Simulation summary

We ran HSE06 hybrid DFT on BaEuRu2Ir2Ge4 (space group C222) and found that its V/N is 19.6 Å3/atom.
We ran DFT (PBEsol) on MgCd3S3Se (space group P3m1) ((0001) biaxial strain, ε∥ = +2.4%, ε⊥ = 0) and found that its strain energy is 11.10 meV/atom and its direction-averaged in-plane stress σip (positive for tension) is 2.825 GPa.
We ran DFT-LDA on In2SSe2 (space group I41md) and found that its formation enthalpy is -0.48 eV/atom.
We ran DFT-LDA on ordered Sn0.25Si0.75 (space group Pmmn) (biaxial ε∥ = -0.75%, (010) plane) and found that its computed bandgap is 0.15 eV.
When KNaO6At2 (space group R3) is calculated with TASK, the computed bandgap is 2.84 eV.
When MgCdZnTeSe2 (space group C2) is calculated with PET-MAD-S 1.6 (machine-learned potential), the K0 is 47 GPa.
We ran r2SCAN meta-GGA on LaAlSe2 (space group P21) and found that its average Al-site bond length (7 nearest neighbors) is 3.017 angstrom.
When AlB4N5 (space group I-4) is calculated with rSCAN, the V/N is 6.7 Å3/atom.
We ran HSE06 hybrid DFT on As2O2Se (space group I4/mmm) (remark: doubtful) and found that its computed smallest direct gap is 1.273 eV.
We ran r2SCAN meta-GGA on Hf2RhCu3 (space group P4mm) and found that its formation enthalpy is -0.37 eV/atom.
We ran HSE06 hybrid DFT on ordered Cs0.5Rb0.5Te (space group Pmc21) ((001) biaxial strain, ε∥ = +2%, ε⊥ = 0) and found that its minimum optical phonon frequency ω_min at the Γ point (imaginary modes negative) is 26.20 cm-1.
We ran mBJ on InAl3P2SbAs (space group Amm2) (under an applied pressure of 4.5 GPa) and found that its computed smallest direct gap is 0.636 eV.
We ran PBEsol+SOC on NaGaVO4 (space group I-4) and found that its net spin moment is 0.14 Bohr magnetons per atom.
When In2SnPb (space group I-4m2) is calculated with r²SCAN+rVV10, the V/N is 27.4 Å3/atom.
We ran r2SCAN meta-GGA on In2BN2As (space group P3m1) and found that its V/N is 15.8 Å3/atom.
We ran r²SCAN+rVV10 on SnBi2Se2Te2 (space group R3m) and found that its minimum optical phonon frequency ω_min at the Γ point (imaginary modes negative) is 28.91 cm-1.
We ran AM05 on Hg2Mg2S3Se (space group Pmm2) and found that its orientationally averaged effective hole mass (harmonic average) is 0.336 m_e.
When Li2CuBi (space group Cmcm) is calculated with r2SCAN meta-GGA, the near-Fermi-level density of states (DOS, window half-width ≈ 0.2 eV) is 0.028 states/eV per atom.
We ran PBEsol+D4 on MgCdAl4O8 (space group F-43m) and found that its me* is 0.34 m_e.
When BaNiPF (space group P4/nmm) (+0.8% biaxial strain in the (001) plane) is calculated with BEEF-vdW, the near-Fermi-level density of states (DOS, window half-width ≈ 0.2 eV) is 0.425 states/eV per atom, the strain energy is 0.370 meV/atom and the direction-averaged in-plane stress σip (positive for tension) is 0.702 GPa.
When CaF2-type iron disilicide is calculated with HSE06 hybrid DFT, the near-Fermi-level density of states (DOS, window half-width ≈ 0.2 eV) is 0.687 states/eV per atom and the ⟨vF⟩ is 5.372 10⁵ m/s.
When InGa2AlSbAs3 (space group Amm2) is calculated with HSE06 hybrid DFT, the formation enthalpy is -0.36 eV/atom.
When wurtzite boron monophosphide is calculated with r2SCAN meta-GGA, the lattice parameter a is 3.188 angstrom, the c is 5.290 angstrom, the calculated density is 2.981 g cm⁻³, the mean nearest-neighbour (NN) spacing is 1.957 angstrom, the shortest B–X distance (X in the first shell) is 1.957 angstrom and the longest B bond length in the first coordination shell is 1.979 angstrom. Measurements on BP (zincblende, F-43m) find a density of 2.94 g/cm³.
When Mg2FeH6 (space group Fm-3m) (at 20 GPa) is calculated with B3LYP, the computed smallest direct gap is 4.762 eV.